DFT results

r2SCAN+DMFT at 600 K with a fixed double counting, paramagnetic, with an assumed rate for phonons run on triclinic Mg₂Fe₃GeSi₂N₈ [#1] (remark: sensitive to the assumed scattering) finished: paramagnet's Seebeck coefficient at 600 K by DMFT = -15 μV/K